{"compound": "WMoRu4Rh2", "space_group": "Amm2", "method": "HSE06 hybrid DFT", "remark": "doubtful: it includes the strain energy of another functional's geometry", "formation energy [eV/atom]": -0.23}
{"compound": "F4O2Rb2Te", "space_group": "C2/m, #12", "method": "SevenNet-0 (machine-learned potential)", "formation energy [eV/atom]": -2.06}
{"compound": "AlBiGaSb", "space_group": "Cc, #9", "method": "DFT-LDA", "remark": "doubtful: it includes the strain energy of another functional's geometry", "formation energy [eV/atom]": -0.04}
{"compound": "Ge3Sn", "space_group": "R3m", "method": "optB86b-vdW", "remark": "doubtful: it includes the strain energy of another functional's geometry", "formation energy [eV/atom]": 0.05}
{"compound": "MgAg4Sn", "space_group": "F-43m", "method": "rSCAN", "remark": "doubtful: it includes the strain energy of another functional's geometry", "formation energy [eV/atom]": -0.01}
{"compound": "zircon-type lanthanum vanadate", "method": "DFT (PBEsol)", "formation energy [eV/atom]": -3.12}
{"compound": "α-magnesium hydride", "space_group": "P42/mnm, #136", "method": "DFT (PBEsol)", "formation energy [eV/atom]": -0.21, "measured": "formation enthalpy = -74.7 kJ/mol, or -0.258 eV/atom (from hydrogen absorption/desorption, DSC and Sieverts)"}
{"compound": "Hg3In2Y6Zn", "space_group": "I4mm, #107", "method": "DFT (PBEsol)", "formation energy [eV/atom]": -0.55}
{"compound": "C4V3Zr", "space_group": "Pm-3m, #221", "method": "RPA@r2SCAN", "remark": "doubtful: it includes the strain energy of another functional's geometry", "formation energy [eV/atom]": -0.44}
{"compound": "AlNbO6Pb2", "space_group": "Pmm2, #25", "method": "r2SCAN meta-GGA", "formation energy [eV/atom]": -2.35}
{"compound": "CuInSe3Zr", "space_group": "P21/m, #11", "method": "SCAN+rVV10", "formation energy [eV/atom]": -0.91}
{"compound": "AuIn2Pt5", "space_group": "I4/mmm, #139", "method": "r2SCAN meta-GGA", "formation energy [eV/atom]": -0.40}
{"compound": "MoSi2-type AlAu2", "space_group": "I4/mmm, #139", "method": "SevenNet-0 (machine-learned potential)", "formation energy [eV/atom]": -0.32, "measured": "AlAu2 (γ): formation enthalpy = -104.7 kJ/mol"}
{"compound": "AsPd5Zr", "space_group": "P4/mmm, #123", "method": "HSE06 hybrid DFT", "remark": "doubtful: it includes the strain energy of another functional's geometry", "formation energy [eV/atom]": -0.83}
{"compound": "CrMo3Nb2", "space_group": "R-3m, #166", "method": "r2SCAN+rVV10", "formation energy [eV/atom]": 0.13}
{"compound": "Ca2LuS3", "space_group": "P-3m1, #164", "method": "DFT-LDA", "formation energy [eV/atom]": -2.27}